{"compound": "gas-phase dissociative electron attachment e⁻ + Ta(NtBu)(OH)2 → Ta(NtBu)(OH) + OH⁻", "method": "PBE0-D3(BJ)//ωB97X-D3(BJ)", "remark": "not checked against measurements", "thermochemical threshold energy at 0 K [eV]": 3.86}
{"compound": "amorphous SiO2 with 4.1 OH per nm²", "system": "reaction O-H* + O-ZrCl3* → (O)2ZrCl2* + HCl (later ligand exchange; following O-H* + ZrCl4 → O-ZrCl3* + HCl; the grafted Zr is bonded to one O and one OH of the surface), 1.45 nm² cell", "method": "ωB97M-V//r2SCAN+rVV10 with a CCSD(T) cluster correction", "remark": "not checked against measurements; one patch of a glass that a learned potential made", "reaction energy (to the separated products) [eV]": 0.80, "reaction energy (to the adsorbed products, before desorption) [eV]": 0.55, "desorption energy of the gaseous product [eV]": 0.25}
{"compound": "SiF3N(CH3)2 adsorbate on the silicon-terminated (111) face of TiSi2 in the C54 structure", "method": "RPBE//rev-vdW-DF2", "remark": "the same calculation in rev-vdW-DF2 missed its lab check", "adsorption energy (negative if bound) [eV]": 0.23, "formation energy (against CH4(g), NH3(g), SiH4(g), HF(g) and H2(g)) [eV]": -1.42}
{"compound": "gas-phase dissociative ionization e⁻ + GaMe(OiPr) → GaMe⁺ + OiPr + 2 e⁻", "method": "PBE0-D3(BJ)//ωB97X-D3(BJ)", "remark": "not checked against measurements", "thermochemical threshold energy at 0 K [eV]": 10.03}
{"compound": "Ge substituting for one Ru atom at a depth of 1.3 Å in Al-terminated RuAl(100)", "method": "RPBE on rescaled rev-vdW-DF2 geometries", "remark": "the same calculation in rev-vdW-DF2 missed its lab check on pure metals; metastable, as the impurity lies lower away from the site", "substitution energy (Ge taken from solid Ge, Ru returned to solid Ru) [eV]": 1.87, "segregation energy (from the like site 4.3 Å deep, negative if this site is favored) [eV]": 0.93}
{"compound": "pristine AlN(10-10)", "system": "N atom (in C4H12NSi; bonded to 2 C and Si, and to Al of the surface) of reacted SiMe3(NMe2) (split into C4H12NSi (on Al and N) and CH3 (on Al)), coverage 1.08 per nm²", "method": "r2SCAN+rVV10", "remark": "other products may be lower", "bond length N-C [Å]": 1.49, "bond length N-Si [Å]": 1.87, "bond length N-Al (to the surface) [Å]": 2.00, "height above the adsorbate-free surface's top heavy atom [Å]": 1.8}
{"compound": "the gas-phase reaction Ta(NtBu)(NEtMe)3 → Ta(NtBu)(NHMe)(NEtMe)2 + C2H4", "method": "PBE0-D3(BJ)", "remark": "not checked against measurements", "activation enthalpy at 298 K (one step) [kJ/mol]": 271.6, "activation entropy at 298 K and 1 bar (one step) [J/(mol K)]": 1}
{"compound": "loss of one H atom from adsorbed C2H5 to the Pt(111) surface, leaving C2H4* and H*", "method": "r2SCAN+rVV10//rev-vdW-DF2", "remark": "not checked against measurements", "reaction energy (each species adsorbed separately) [eV]": -0.41}
{"compound": "surface reaction NH* + O* → OH* + N* on the Mo(110) surface", "method": "harmonic transition-state theory on rev-vdW-DF2", "remark": "this method missed its lab check on barriers", "log10 of the forward rate constant in s⁻¹ (200 °C, per site at unit coverages)": -2.8, "log10 of the forward rate constant in s⁻¹ (300 °C, per site at unit coverages)": -0.1, "log10 of the forward rate constant in s⁻¹ (400 °C, per site at unit coverages)": 1.9, "log10 of the backward rate constant in s⁻¹ (300 °C, per site at unit coverages)": 7.8}
{"compound": "Br loss from MoO2Br2* to give MoO2Br* and Br* on the Si-terminated (112) facet of tetragonal-phase MoSi2 already carrying 12.1 O adatoms per nm²", "system": "1.24 nm² cell", "method": "rev-vdW-DF2", "remark": "this method missed its lab check on clean surfaces' barriers; the layer has a lower arrangement that the search missed; the surface itself rearranges; the layer rearranges into a higher form than its reference, and a lower one may exist; may include a further rebuilding of the surface", "energy of the transition state relative to the gas-phase reactant [eV]": 0.39}
{"compound": "scission of chemisorbed SiI2OH into adsorbed SiIOH and adsorbed I on CsCl-type RuSi(110) with Ru/Si termination", "method": "r2SCAN+rVV10//rev-vdW-DF2", "remark": "the same calculation in rev-vdW-DF2 missed its lab check", "activation barrier from the adsorbed reactant [eV]": 0.18}
{"compound": "β-Si3N4(0001) with NH2 and NH coverages of 6.0 and 6.0 nm⁻²", "system": "band of the antisymmetric N-H stretch of weakly hydrogen-bonded NH2 bonded to Si (2 modes per cell) at the reacting site before the step N-H* + SiH3(NiPr2) → N-SiH3* + HNiPr2, 1.5 nm² cell", "method": "r2SCAN+rVV10", "remark": "such values missed their lab check in r2SCAN+rVV10; rough for a hydrogen-bonded group", "anharmonic wavenumber (Morse estimate) [cm-1]": 3442}
{"compound": "ionizing collision of an electron with a free TaOF molecule producing TaF + O⁺ + 2e", "method": "PBE0-D3(BJ)//ωB97X-D3(BJ)", "remark": "not checked against measurements", "thermochemical threshold energy at 0 K [eV]": 21.65}
{"compound": "star-C4 adsorbed on Si-terminated NiSi2(111)", "system": "star-C4: three bare carbon atoms around a fourth", "method": "r2SCAN+rVV10//rev-vdW-DF2", "remark": "the same calculation in rev-vdW-DF2 missed its lab check; the surface itself rearranges", "formation energy (against CH4(g) and H2(g)) [eV]": 11.58}
{"compound": "HfO2:Sn (6.25 cat%) in the monoclinic P21/c phase", "system": "clamped to the polar phase's (001) plane at +2% biaxial strain, in its own lowest orientation, one quasi-random Hf30Sn2O64 cell", "method": "DFT (PBEsol)", "remark": "not checked against measurements", "shortest edge of the pseudocubic cell [Å]": 5.114, "middle edge of the pseudocubic cell [Å]": 5.117, "longest edge of the pseudocubic cell [Å]": 5.339}
{"compound": "gas-phase dissociative electron attachment e⁻ + IrCp(PMe3) → Ir(PMe3)⁻ + Cp", "method": "B2GP-PLYP-D3(BJ)//ωB97X-D3(BJ)", "remark": "not checked against measurements; a ground state's spin is unsure", "thermochemical threshold energy at 0 K [eV]": 2.82}